Computed values

YHOS(010) surface (space group P21/m, no. 11) (5.8 Å thin film) was studied in r²SCAN+D3(BJ)-ATM, where its electron affinity (EA) equals 1.98 eV.
Within DFT-PBEsol, a sheet of ordered MoS0.5Se0.5Te (remark: doubtful) is found to have an electron affinity (EA) of 3.85 eV.
Within DFT-HSE06, the (001) surface of CsBeF3 (space group P212121) (19.4 Å film) is found to have an electron affinity (EA) of 0.46 eV.
Mg2SrAs2(11-20) surface (space group P-3m1, no. 164) (17.6 Å thin film) was studied in DFT-HSE06, where its electron affinity (EA) equals 2.67 eV.